Calculated properties

- MnPdGe (P6̄2m): PBEsol formation enthalpy -0.30 eV/atom
- Ga₂AlAs₃ (Pm): r²SCAN+D3(BJ) (remark: doubtful: it includes the strain energy of another functional's geometry) formation enthalpy -0.49 eV/atom
- Sn₂GeSe₆ (R3̄): PBE+D3(BJ) formation enthalpy -0.30 eV/atom
- Sn₃SeTe₂ (P3̄m1): PBE formation enthalpy -0.33 eV/atom